compound & system & theory & remark & result \\
\hline
polar orthorhombic (Pca21) ZrO2 with Al on 6.25% of the cation sites and compensating vacancies on 1.56% of the O sites & (001) film at -3% biaxial strain, one quasi-random Zr30Al2O63 cell & r2SCAN+rVV10 & not checked against measurements & lattice constant a 5.099 Å; lattice constant b 4.892 Å; lattice constant c 5.166 Å \\
polar orthorhombic (Pca21) Hf0.5Zr0.5O2 with Be on 3.12% of the cation sites and compensating vacancies on 1.56% of the O sites & (111) film at +2% biaxial strain, one quasi-random Zr16Hf15BeO63 cell & r2SCAN & not checked against measurements & lattice constant a 5.301 Å; lattice constant b 5.098 Å; lattice constant c 5.121 Å \\
rocksalt Al$_{0.67}$Sc$_{0.33}$N co-doped with 4.17% Mg on the cation sublattice and 4.17% O on the anion sublattice & zero stress, one Al$_{30}$Sc$_{16}$Mg$_{2}$N$_{46}$O$_{2}$ special quasirandom structure (SQS) & PBEsol & not checked against measurements & lattice constant a 4.221 Å \\
wurtzite-type ZnO with sodium substituted on 16.7% and aluminum on 16.7% of the cation sites & zero stress, one Zn$_{32}$Na$_{8}$Al$_{8}$O$_{48}$ special quasirandom structure (SQS) & r2SCAN+rVV10 & not checked against measurements & lattice constant a 3.255 Å; lattice constant c 5.173 Å \\